DFT results

When Mg2Pd2Zn3 (C2/m) is calculated with r2SCAN, the stiffness matrix element C<sub>46</sub> is -12.5 GPa.
When RbPu<sub>4</sub>O<sub>12</sub> (P-1) is calculated with r2SCAN+U, the net spin moment is 0.41 μB/atom.